iron–technetium neutral-atom pair in isolation, ΔE = E_pair − ΣE_atom, lowest electronic state identified
functional: scalar-relativistic ωB97M-V
remark: not checked against measurements
E_int at R = 0.6 Å: 988.7 eV
E_int at R = 0.7 Å: 531.0 eV
E_int at R = 0.8 Å: 294.6 eV
E_int at R = 0.9 Å: 169.4 eV
E_int at R = 1 Å: 99.16 eV
E_int at R = 1.1 Å: 57.96 eV

amorphous In-Ga-Zn oxide (In:Ga:Zn = 2:1:1), O atom (neighbours Zn at 1.94 Å (which has 4 O), Zn at 1.97 Å (4 O), In at 2.19 Å (5 O), In at 2.32 Å (6 O); 2.53 Å from the defect) at an O vacancy holding two H (charge +1; as two H on metals; the missing O was bonded to 1 In, 1 Ga and 2 Zn; nearest metals In at 1.8 Å, Zn at 2.2 Å, Zn at 2.2 Å, Ga at 2.3 Å and Zn at 3.5 Å)
functional: HSE06 on r2SCAN geometries
remark: a learned potential made the glass; the structure isn't a minimum in HSE06; this form is never the stable one in HSE06
oxygen-17 isotropic hyperfine coupling (HFC): -24.9 MHz
smallest-magnitude principal value of the ¹⁷O hyperfine tensor: -0.3 MHz
¹⁷O hyperfine tensor eigenvalue of second-largest magnitude: -1.0 MHz
¹⁷O HFC tensor principal value of greatest magnitude: -73.4 MHz

gas-phase reaction MoO2Br2 + HOSiH2OSiH2OH → MoO(OSiH2OSiH2OH)(OH)Br2, path: proton relay through the neighboring OH; second reactant: a molecular model of a pair of neighbouring silanols; surface modeled: silica
functional: transition-state theory with Eckart tunneling on ωB97M-V//ωB97X-D3(BJ)
remark: not checked against measurements; the direct proton transfer may be lower
log₁₀ reaction probability per collision (100 °C, high-pressure limit): -13.9
log₁₀ reaction probability per collision (200 °C, high-pressure limit): -12.7
log₁₀ reaction probability per collision (300 °C, high-pressure limit): -11.8
log₁₀ reaction probability per collision (400 °C, high-pressure limit): -11.2

L12 ZrIr3 (space group Pm-3m), averaged over orientations, single crystal with fully diffuse surfaces
functional: r2SCAN + a Boltzmann size-effect model
remark: not checked against measurements; its bulk resistivity comes from a calculation that missed its lab check
resistivity at 295 K for a film thickness of 5 nm: 17.6 μΩ-cm
resistivity at 295 K for a film thickness of 10 nm: 13.5 μΩ-cm
resistivity at 295 K for a film thickness of 20 nm: 11.3 μΩ-cm
resistivity at 295 K for a film thickness of 50 nm: 9.97 μΩ-cm

Ag in place of one Sc atom 4.9 Å below the Al/Sc-terminated Al3Sc(111) surface
functional: BEEF-vdW on rescaled rev-vdW-DF2 geometries
remark: the same calculation in rev-vdW-DF2 missed its lab check on pure metals
reaction energy ΔE for host + Ag(s) → Ag-substituted host + Sc(s): 2.74 eV

surface reaction CCCCC_ads → CCC_ads + C2_ads over Mo(321)
functional: rev-vdW-DF2
breaking C–C bond length in the transition state: 2.01 angstrom
rigid-slab imaginary frequency at the first-order saddle point, given as a positive number: 329 1/cm
net Bader charge on the adsorbate in the activated complex: -3.35 e
ZPVE correction to the forward barrier height: -0.05 eV

polar Pca2₁ phase of HfO2 with 3.12 cat.% Al and 3.12 cat.% Nb, fully relaxed, one Hf30AlNbO64 SQS, lowest unconstrained polarization switching pathway found for 32 f.u.
functional: HSE06 on r2SCAN+rVV10 geometries
remark: not checked against measurements
polarization reversal barrier: 52.1 meV per formula unit

S-for-Ni substitution at the (101) twin interface in MnP-type NiSi, area per solute atom of 1.01 nm²
functional: RPBE
remark: not checked against measurements; the fracture surfaces are metastable
change in ideal work of separation per segregant atom, Rice-Wang thermodynamic model, segregant remaining at its as-fractured site (negative if embrittling): -2.30 eV

gas-phase dissociative ionization e⁻ + BMe(OtBu) → BMe⁺ + OtBu + 2 e⁻
functional: r2SCAN-D4//ωB97X-D3(BJ)
remark: not checked against measurements
reaction threshold energy from thermochemistry at 0 K: 13.31 eV

gas-phase ion-pair formation e⁻ + InHEt → InEt⁺ + H⁻ + e⁻
functional: r2SCAN-D4//ωB97X-D3(BJ)
remark: not checked against measurements
reaction threshold energy from thermochemistry at 0 K: 7.68 eV

trigonal LiNbO3, boron atom occupying an oxygen lattice site
functional: DD-RSH-CAM
(2+/3+) thermodynamic transition level above the valence band edge: 5.07 eV
(2+/3+) thermodynamic transition level below the conduction band edge: 1.22 eV
(1-/2+) thermodynamic transition level above the valence band edge: 5.26 eV
(1-/2+) thermodynamic transition level below the conduction band edge: 1.03 eV
(3-/1-) thermodynamic transition level above the valence band edge: 5.56 eV
(3-/1-) thermodynamic transition level below the conduction band edge: 0.73 eV

ScAuAl (space group P-62c), r2SCAN structure
functional: r2SCAN+SOC
average Fermi velocity: 4.01 ×10⁵ m/s